Relaxed structures from a DFT study of N on Ge's site at the 30° Shockley partial in Ge (Fd-3m)

They can include metastable forms and reference structures, such as a clean host or a free molecule. Learned potentials proposed many of the starting structures, and made any amorphous part.

The defect in the dipole's cell (Ge575N, charge -1), relaxed in r2SCAN:
576
Lattice="21.4749 -19.7064 0.976 20.3655 19.7064 -0.8394 0 0 16.0607" pbc="T T T"
Ge 12.513 9.434 -0.342
Ge 28.779 10.234 -0.281
Ge 17.225 6.151 -0.165
Ge 26.498 6.959 -0.18
Ge 19.525 9.423 -0.153
Ge 26.474 9.408 -0.194
Ge 14.844 10.271 -0.234
Ge 14.859 12.753 -0.228
Ge 17.282 3.691 -0.092
Ge 24.251 3.685 -0.069
Ge 24.192 6.139 -0.129
Ge 19.548 6.964 -0.133
Ge 21.846 10.236 -0.145
Ge 21.851 12.695 -0.12
Ge 17.208 13.538 -0.141
Ge 24.169 13.512 -0.144
Ge 17.255 16.001 -0.076
Ge 24.204 15.97 -0.081
Ge 21.948 2.862 -0.046
Ge 19.602 16.817 -0.039
Ge 19.76 -0.414 0.09
Ge 15.205 0.406 0.075
Ge 22.063 0.406 0.068
Ge 12.94 -0.431 0.154
Ge 12.973 -2.903 0.287
Ge 26.903 -2.849 0.274
Ge 29.337 -6.931 0.427
Ge 10.75 -6.309 0.46
Ge 31.668 -6.07 0.526
Ge 10.743 -3.901 0.459
Ge 31.691 -3.57 0.472
Ge 8.415 -7.037 0.584
Ge 6.143 -2.9 0.7
Ge 34.046 -2.795 0.873
Ge 6.207 -0.412 0.873
Ge 3.952 0.429 0.965
Ge 41.243 -0.414 1.076
Ge 38.938 0.421 1.111
Ge 4.233 2.889 1.198
Ge 34.241 -0.341 1.288
Ge 6.603 3.69 1.279
Ge 6.649 6.159 1.367
Ge 34.556 3.769 1.498
Ge 34.579 6.203 1.542
Ge 8.998 6.947 1.578
Ge 11.347 10.281 1.638
Ge 13.713 6.142 1.746
Ge 29.963 6.991 1.682
Ge 29.948 9.432 1.699
Ge 9.602 -0.655 1.795
Ge 11.438 2.811 1.754
Ge 32.254 2.992 1.753
Ge 13.758 3.675 1.833
Ge 27.663 6.16 1.824
Ge 16.039 6.973 1.821
Ge 16.024 9.441 1.79
Ge 18.356 10.248 1.848
Ge 25.316 10.226 1.824
Ge 25.313 12.676 1.845
Ge 18.462 2.868 1.942
Ge 25.414 2.871 1.948
Ge 20.775 3.684 1.95
Ge 27.7 3.712 1.896
Ge 20.714 6.141 1.887
Ge 23.029 6.957 1.879
Ge 23.003 9.412 1.861
Ge 18.367 12.711 1.87
Ge 20.697 13.524 1.894
Ge 23.07 16.808 1.948
Ge 25.568 0.417 2.037
Ge 20.744 15.983 1.961
Ge 16.296 -0.419 2.136
Ge 23.268 -0.411 2.071
Ge 30.09 -0.379 2.058
Ge 11.752 0.383 2.134
Ge 18.596 0.412 2.096
Ge 18.756 -16.82 2.185
Ge 21.081 -15.989 2.165
Ge 21.132 -13.529 2.242
Ge 21.077 -3.686 2.212
Ge 16.425 -2.876 2.226
Ge 23.391 -2.866 2.218
Ge 16.521 -12.691 2.305
Ge 23.46 -12.708 2.261
Ge 16.525 -10.241 2.332
Ge 23.48 -10.245 2.295
Ge 18.836 -9.419 2.291
Ge 25.81 -9.428 2.344
Ge 18.816 -6.965 2.279
Ge 25.802 -6.963 2.325
Ge 14.175 -6.17 2.346
Ge 21.13 -6.143 2.269
Ge 14.133 -3.714 2.292
Ge 28.093 -3.671 2.325
Ge 28.13 -6.138 2.406
Ge 9.584 -3.013 2.433
Ge 30.412 -2.809 2.402
Ge 32.246 0.637 2.381
Ge 30.494 -10.27 2.509
Ge 11.898 -9.472 2.455
Ge 11.884 -7.031 2.479
Ge 32.844 -6.937 2.568
Ge 7.259 -6.226 2.612
Ge 7.278 -3.785 2.654
Ge 35.192 -6.149 2.768
Ge 35.242 -3.685 2.847
Ge 7.577 0.372 2.801
Ge 37.608 -2.886 2.934
Ge 2.821 -0.423 2.955
Ge 0.534 0.42 3.003
Ge 37.885 -0.426 3.145
Ge 35.628 0.409 3.216
Ge 7.8 2.823 3.27
Ge 35.698 2.889 3.445
Ge 10.176 6.084 3.623
Ge 33.43 7.011 3.57
Ge 10.173 3.585 3.686
Ge 31.105 3.881 3.723
Ge 31.095 6.285 3.709
Ge 12.511 6.944 3.725
Ge 12.514 9.43 3.676
Ge 28.794 10.226 3.74
Ge 26.506 6.971 3.839
Ge 26.478 9.42 3.824
Ge 14.853 10.245 3.793
Ge 14.876 12.713 3.811
Ge 14.953 2.858 3.887
Ge 28.872 2.895 3.891
Ge 17.274 3.689 3.927
Ge 24.201 6.142 3.887
Ge 17.215 6.154 3.853
Ge 19.542 6.963 3.884
Ge 19.521 9.424 3.862
Ge 21.844 10.24 3.87
Ge 21.853 12.7 3.894
Ge 17.214 13.524 3.887
Ge 24.176 13.516 3.869
Ge 24.219 15.975 3.93
Ge 28.915 0.425 4.041
Ge 21.952 2.866 3.971
Ge 24.254 3.687 3.952
Ge 17.271 15.984 3.964
Ge 19.608 16.811 3.99
Ge 19.805 -0.41 4.095
Ge 26.65 -0.407 4.103
Ge 15.084 0.404 4.125
Ge 22.105 0.411 4.077
Ge 22.218 -16.816 4.163
Ge 17.634 -15.978 4.219
Ge 24.558 -15.987 4.19
Ge 17.6 -3.694 4.234
Ge 19.903 -2.866 4.208
Ge 12.774 -0.456 4.234
Ge 17.67 -13.522 4.291
Ge 24.618 -13.525 4.271
Ge 19.985 -12.701 4.262
Ge 26.958 -12.713 4.339
Ge 19.994 -10.242 4.295
Ge 22.314 -9.424 4.299
Ge 15.348 -6.973 4.342
Ge 22.296 -6.965 4.287
Ge 17.654 -6.148 4.288
Ge 24.618 -6.15 4.316
Ge 24.568 -3.691 4.251
Ge 12.975 -2.905 4.31
Ge 26.883 -2.857 4.294
Ge 13.069 -10.266 4.435
Ge 26.986 -10.242 4.366
Ge 15.368 -9.423 4.35
Ge 29.337 -6.942 4.44
Ge 29.326 -9.426 4.488
Ge 10.703 -6.179 4.485
Ge 31.674 -6.085 4.536
Ge 10.686 -3.715 4.491
Ge 31.689 -3.591 4.474
Ge 8.411 -7.032 4.603
Ge 6.184 -2.933 4.709
Ge 6.391 -0.462 4.821
Ge 34.084 -2.85 4.852
Ge 4.084 0.405 4.932
Ge 32.326 0.633 4.94
Ge 41.246 -0.423 5.144
Ge 34.475 -0.418 5.205
Ge 38.972 0.42 5.204
Ge 4.252 2.875 5.202
Ge 6.614 3.678 5.275
Ge 6.655 6.15 5.372
Ge 34.591 3.775 5.479
Ge 34.593 6.211 5.549
Ge 32.3 2.981 5.623
Ge 9.001 6.942 5.589
Ge 29.948 9.442 5.748
Ge 11.345 10.279 5.654
Ge 11.405 2.794 5.784
Ge 13.701 6.13 5.768
Ge 27.665 6.156 5.843
Ge 16.031 6.964 5.848
Ge 29.961 7.006 5.761
Ge 16.021 9.434 5.822
Ge 25.314 10.226 5.842
Ge 13.739 3.657 5.854
Ge 27.715 3.703 5.897
Ge 20.717 6.143 5.9
Ge 23.031 6.957 5.893
Ge 23.001 9.412 5.876
Ge 18.356 10.24 5.869
Ge 18.372 12.703 5.895
Ge 25.306 12.675 5.868
Ge 20.702 13.521 5.913
Ge 30.286 -0.356 5.962
Ge 18.465 2.87 5.956
Ge 25.422 2.869 5.967
Ge 20.776 3.686 5.965
Ge 20.754 15.981 5.983
Ge 23.082 16.809 5.962
Ge 16.336 -0.419 6.106
Ge 23.24 -0.414 6.123
Ge 18.628 0.414 6.083
Ge 25.531 0.414 6.111
Ge 18.758 -16.813 6.208
Ge 21.081 -15.981 6.188
Ge 21.072 -3.687 6.23
Ge 16.433 -2.876 6.235
Ge 23.383 -2.869 6.237
Ge 21.134 -13.522 6.263
Ge 16.532 -12.684 6.314
Ge 23.46 -12.7 6.28
Ge 16.528 -10.235 6.347
Ge 23.483 -10.238 6.311
Ge 18.839 -9.417 6.309
Ge 18.814 -6.963 6.3
Ge 25.81 -6.956 6.339
Ge 21.127 -6.144 6.288
Ge 14.14 -3.715 6.315
Ge 28.111 -3.655 6.335
Ge 11.577 0.356 6.257
Ge 11.899 -9.466 6.448
Ge 25.813 -9.422 6.361
Ge 11.889 -7.03 6.445
Ge 14.182 -6.169 6.356
Ge 28.141 -6.127 6.416
Ge 30.445 -2.796 6.405
Ge 30.494 -10.277 6.524
Ge 32.837 -6.941 6.589
Ge 7.253 -6.238 6.64
Ge 9.55 -3.005 6.583
Ge 7.256 -3.797 6.706
Ge 35.187 -6.162 6.786
Ge 35.235 -3.702 6.867
Ge 2.89 -0.422 6.933
Ge 7.389 0.41 6.924
Ge 37.592 -2.884 6.953
Ge 0.602 0.418 7.003
Ge 37.795 -0.416 7.191
Ge 9.528 -0.65 7.255
Ge 35.524 0.455 7.261
Ge 7.763 2.846 7.304
Ge 35.669 2.918 7.468
Ge 10.166 6.09 7.644
Ge 33.434 7.008 7.582
Ge 10.153 3.593 7.708
Ge 31.191 3.67 7.73
Ge 31.151 6.134 7.715
Ge 12.505 6.947 7.743
Ge 12.511 9.433 7.693
Ge 26.475 9.409 7.839
Ge 28.785 10.224 7.772
Ge 14.846 10.262 7.82
Ge 14.862 12.741 7.847
Ge 14.967 2.856 7.899
Ge 28.891 2.887 7.894
Ge 17.281 3.692 7.942
Ge 24.194 6.139 7.905
Ge 17.224 6.152 7.87
Ge 19.547 6.964 7.901
Ge 26.5 6.961 7.854
Ge 19.524 9.423 7.882
Ge 21.845 10.237 7.888
Ge 21.85 12.696 7.915
Ge 17.211 13.531 7.903
Ge 24.167 13.514 7.89
Ge 29.121 0.443 8.007
Ge 21.95 2.863 7.987
Ge 24.252 3.684 7.965
Ge 17.262 15.992 7.984
Ge 24.203 15.971 7.954
Ge 19.608 16.814 8.006
Ge 19.768 -0.412 8.13
Ge 26.803 -0.402 8.086
Ge 15.203 0.406 8.107
Ge 22.073 0.407 8.116
Ge 22.232 -16.816 8.175
Ge 17.621 -15.979 8.239
Ge 24.571 -15.989 8.196
Ge 19.898 -2.868 8.228
Ge 12.938 -0.431 8.186
Ge 17.665 -13.522 8.308
Ge 24.624 -13.527 8.282
Ge 19.982 -12.701 8.281
Ge 19.996 -10.242 8.312
Ge 22.316 -9.421 8.316
Ge 22.303 -6.962 8.301
Ge 17.644 -6.148 8.307
Ge 24.625 -6.144 8.329
Ge 17.594 -3.691 8.254
Ge 24.577 -3.683 8.262
Ge 12.972 -2.904 8.319
Ge 26.897 -2.857 8.303
Ge 26.965 -12.72 8.35
Ge 26.988 -10.247 8.379
Ge 15.363 -9.431 8.367
Ge 15.338 -6.98 8.362
Ge 13.053 -10.252 8.45
Ge 29.325 -9.427 8.502
Ge 29.332 -6.942 8.455
Ge 10.75 -6.309 8.494
Ge 10.742 -3.901 8.492
Ge 31.681 -3.579 8.495
Ge 8.417 -7.044 8.626
Ge 31.664 -6.075 8.554
Ge 6.142 -2.9 8.733
Ge 34.065 -2.827 8.847
Ge 6.201 -0.412 8.907
Ge 3.945 0.428 9.003
Ge 41.273 -0.42 9.14
Ge 34.308 -0.387 9.194
Ge 38.981 0.414 9.205
Ge 4.231 2.888 9.231
Ge 6.601 3.69 9.311
Ge 6.647 6.159 9.399
Ge 34.556 3.757 9.522
Ge 34.582 6.193 9.564
Ge 8.996 6.948 9.611
Ge 29.988 6.941 9.748
Ge 11.345 10.286 9.67
Ge 9.6 -0.655 9.824
Ge 11.436 2.812 9.785
Ge 32.299 2.86 9.761
Ge 13.711 6.143 9.778
Ge 27.674 6.148 9.848
Ge 16.024 9.438 9.836
Ge 29.96 9.396 9.751
Ge 13.755 3.675 9.864
Ge 27.721 3.7 9.901
Ge 20.715 6.14 9.918
Ge 16.039 6.971 9.86
Ge 23.029 6.956 9.91
Ge 23.003 9.411 9.892
Ge 18.355 10.247 9.885
Ge 25.317 10.224 9.856
Ge 18.367 12.709 9.913
Ge 25.314 12.675 9.877
Ge 20.697 13.523 9.931
Ge 18.463 2.866 9.974
Ge 25.432 2.864 9.971
Ge 20.776 3.683 9.982
Ge 20.745 15.982 10.003
Ge 23.07 16.808 9.985
Ge 23.302 -0.411 10.117
Ge 30.233 -0.352 10.093
Ge 18.595 0.41 10.129
Ge 25.619 0.412 10.092
Ge 18.759 -16.82 10.219
Ge 21.081 -15.988 10.199
Ge 21.082 -3.685 10.245
Ge 16.294 -0.42 10.168
Ge 11.75 0.383 10.164
Ge 21.133 -13.529 10.277
Ge 16.523 -12.695 10.335
Ge 23.46 -12.708 10.294
Ge 23.481 -10.245 10.327
Ge 18.837 -9.42 10.323
Ge 18.819 -6.965 10.312
Ge 21.133 -6.142 10.302
Ge 14.132 -3.717 10.325
Ge 28.098 -3.672 10.346
Ge 16.425 -2.878 10.258
Ge 23.398 -2.866 10.253
Ge 16.526 -10.245 10.363
Ge 25.809 -9.428 10.375
Ge 25.802 -6.963 10.354
Ge 14.174 -6.174 10.38
Ge 28.129 -6.138 10.432
Ge 30.409 -2.8 10.425
Ge 30.492 -10.269 10.542
Ge 11.899 -9.476 10.494
Ge 11.884 -7.035 10.514
Ge 9.583 -3.012 10.464
Ge 32.464 0.522 10.488
Ge 32.835 -6.931 10.602
Ge 7.258 -6.225 10.646
Ge 7.279 -3.784 10.687
Ge 35.167 -6.097 10.821
Ge 7.577 0.374 10.831
Ge 35.187 -3.605 10.904
Ge 37.582 -2.867 10.972
Ge 2.825 -0.424 11.004
Ge 0.538 0.417 11.063
Ge 37.826 -0.411 11.217
Ge 35.522 0.393 11.261
Ge 7.801 2.824 11.3
Ge 35.691 2.863 11.461
Ge 33.425 6.978 11.599
Ge 10.172 3.587 11.717
Ge 10.176 6.086 11.654
Ge 12.512 9.435 11.708
Ge 31.163 3.7 11.772
Ge 31.13 6.149 11.766
Ge 12.51 6.948 11.756
Ge 28.796 10.22 11.77
Ge 14.844 10.265 11.828
Ge 14.858 12.744 11.848
Ge 14.952 2.857 11.917
Ge 28.875 2.891 11.907
Ge 17.217 6.147 11.885
Ge 24.204 6.138 11.915
Ge 19.542 6.961 11.915
Ge 26.512 6.96 11.864
Ge 19.523 9.422 11.894
Ge 26.482 9.411 11.852
Ge 21.845 10.238 11.901
Ge 21.857 12.697 11.926
Ge 17.203 13.535 11.92
Ge 24.178 13.514 11.9
Ge 21.959 2.863 11.999
Ge 17.274 3.685 11.958
Ge 24.264 3.682 11.974
Ge 17.247 15.997 11.997
Ge 24.223 15.974 11.962
Ge 19.591 16.812 12.023
Ge 19.807 -0.413 12.124
Ge 22.109 0.407 12.105
Ge 29.059 0.449 12.078
Ge 22.215 -16.816 12.199
Ge 24.555 -15.987 12.224
Ge 19.902 -2.87 12.239
Ge 26.764 -0.398 12.155
Ge 15.079 0.403 12.155
Ge 17.623 -15.988 12.252
Ge 17.663 -13.534 12.324
Ge 24.617 -13.525 12.304
Ge 19.979 -12.703 12.295
Ge 19.994 -10.245 12.327
Ge 22.315 -9.421 12.332
Ge 22.302 -6.961 12.319
Ge 17.65 -6.156 12.32
Ge 24.627 -6.141 12.348
Ge 17.599 -3.699 12.266
Ge 24.585 -3.682 12.285
Ge 12.974 -2.906 12.34
Ge 26.908 -2.848 12.324
Ge 12.771 -0.457 12.263
Ge 26.956 -12.713 12.372
Ge 26.983 -10.243 12.397
Ge 15.362 -9.44 12.382
Ge 15.346 -6.986 12.375
Ge 13.065 -10.292 12.468
Ge 29.318 -9.429 12.521
Ge 29.322 -6.947 12.47
Ge 10.703 -6.18 12.516
Ge 10.686 -3.716 12.522
Ge 31.637 -3.616 12.493
Ge 8.412 -7.036 12.633
Ge 31.648 -6.098 12.57
Ge 6.185 -2.929 12.738
Ge 33.916 -2.682 12.858
Ge 6.398 -0.46 12.853
Ge 4.095 0.407 12.968
Ge 33.792 -0.124 13.087
Ge 41.211 -0.422 13.193
Ge 4.254 2.878 13.234
Ge 38.923 0.421 13.26
Ge 6.616 3.681 13.306
Ge 6.657 6.152 13.403
Ge 34.525 3.636 13.521
Ge 34.537 6.11 13.576
Ge 9.002 6.946 13.62
Ge 32.239 2.65 13.749
Ge 11.345 10.286 13.685
Ge 11.406 2.794 13.814
Ge 13.701 6.131 13.796
Ge 29.968 6.977 13.769
Ge 16.022 9.432 13.843
Ge 29.951 9.421 13.767
N 32.206 0.733 13.901
Ge 13.739 3.657 13.884
Ge 27.719 3.695 13.924
Ge 20.718 6.14 13.928
Ge 27.666 6.147 13.871
Ge 16.032 6.963 13.873
Ge 23.031 6.955 13.919
Ge 23.003 9.409 13.904
Ge 18.355 10.242 13.896
Ge 25.315 10.222 13.868
Ge 18.372 12.705 13.919
Ge 25.309 12.671 13.896
Ge 20.702 13.521 13.94
Ge 30.513 -0.155 14.046
Ge 18.468 2.866 13.984
Ge 25.424 2.867 13.994
Ge 20.779 3.683 13.991
Ge 20.753 15.981 14.006
Ge 23.082 16.809 13.989
Ge 16.332 -0.421 14.132
Ge 23.251 -0.417 14.143
Ge 18.623 0.411 14.108
Ge 25.549 0.411 14.121
Ge 18.747 -16.814 14.244
Ge 21.073 -15.979 14.222
Ge 21.134 -13.519 14.295
Ge 16.487 -12.742 14.346
Ge 23.462 -12.692 14.311
Ge 23.491 -10.226 14.343
Ge 18.82 -9.44 14.339
Ge 18.806 -6.98 14.33
Ge 21.121 -6.153 14.318
Ge 14.138 -3.719 14.344
Ge 21.071 -3.694 14.26
Ge 16.43 -2.878 14.264
Ge 23.384 -2.872 14.266
Ge 11.579 0.357 14.287
Ge 16.505 -10.278 14.377
Ge 25.826 -9.4 14.392
Ge 25.834 -6.923 14.372
Ge 14.18 -6.174 14.385
Ge 28.173 -6.074 14.449
Ge 28.168 -3.575 14.37
Ge 30.53 -2.677 14.444
Ge 11.898 -9.477 14.475
Ge 11.888 -7.038 14.474
Ge 30.494 -10.272 14.555
Ge 32.83 -6.931 14.615
Ge 9.551 -3.003 14.613
Ge 7.251 -6.232 14.664
Ge 7.257 -3.793 14.733
Ge 35.155 -6.076 14.796
Ge 35.163 -3.575 14.863
Ge 37.55 -2.85 14.972
Ge 2.892 -0.423 14.96
Ge 0.604 0.419 15.025
Ge 7.396 0.412 14.954
Ge 37.609 -0.376 15.19
Ge 35.239 0.461 15.207
Ge 9.533 -0.649 15.287
Ge 7.766 2.847 15.334
Ge 35.651 2.886 15.523
Ge 33.427 6.987 15.607
Ge 10.156 3.594 15.738
Ge 10.168 6.09 15.673
Ge 31.14 6.128 15.735
Ge 31.152 3.659 15.755
Ge 12.506 6.948 15.772
Ge 14.968 2.856 15.928
Ge 29.098 0.46 16.021
Ge 28.855 2.899 15.955
Ge 26.787 -0.399 16.108
Ge 22.232 -16.815 16.203
Ge 24.571 -15.986 16.225
Ge 17.602 -15.988 16.275
Ge 17.652 -13.533 16.34
Ge 24.626 -13.524 16.311
Ge 19.971 -12.705 16.309
Ge 19.992 -10.247 16.341
Ge 22.313 -9.422 16.346
Ge 22.303 -6.962 16.331
Ge 17.64 -6.153 16.336
Ge 17.591 -3.695 16.282
Ge 24.58 -3.681 16.292
Ge 19.894 -2.87 16.255
Ge 26.966 -12.716 16.38
Ge 26.991 -10.241 16.409
Ge 15.357 -9.441 16.395
Ge 15.335 -6.987 16.389
Ge 24.627 -6.14 16.36
Ge 13.05 -10.268 16.476
Ge 29.327 -9.419 16.532
